First-principles data

Calculations on O interstitial near the o-Hf0.5Zr0.5O2(100)/a-SiO2 interface (1.0 Å from interface 2 in a-SiO2, bonded to 1 O for q = +2 and to 1 Hf + 1 Si for q = -2) with HSE06 (remark: one site in one model; includes a wider rearrangement of the stack; the defect moves or rebonds away from this site; its depth differs with its charge; this method missed its lab check) yield an effective correlation energy U_eff at charge state +1 of 0.32 eV, an effective correlation energy U_eff at charge state 0 of -0.21 eV and an effective correlation energy U_eff at charge state -1 of -1.09 eV.

With HISS, we obtain for aluminum on the zirconium site near the interface of a-ZrO2 on a-Al2O3 (within a-ZrO2, 2.7 Å beyond interface 1, first shell of 8 O) (remark: one site in one model; includes a wider rearrangement of the stack; involves a charge at which the stack's own anions bond to each other; not converged with the cell's size; the same calculation in HSE06 missed its lab check) an effective correlation energy U_eff at charge state 0 of -0.77 eV.